a-SiO2 with an OH site density of 4.1 sites/nm², reaction O-[C4H12NSi]* + HfCp2Me2 → O-Hf(C5H5)2Me* + [C4H12NSi]Me (HfCp2Me2 = bis(cyclopentadienyl)dimethylhafnium) at a full inhibitor layer of bis(dimethylamino)dimethylsilane (bound by SiMe2(NMe2)2 + H* → SiC4H12N* + C2H7N; 2.1 per nm²), less one molecule per cell,, surface cell area 1.45 nm², p = 10 Pa; transition-state theory on HSE06-D3(BJ)//r2SCAN+rVV10 (remark: not checked against measurements; a higher saddle may lie on the way; from a constrained structure, not a true saddle; one patch of a glass that a learned potential made; the reference layer relaxed to a lower form; the slab has a lower form; with estimated vibrations); decadic logarithm of the rate coefficient in s⁻¹ for reaction out of the adsorbed state at 250 °C -17.4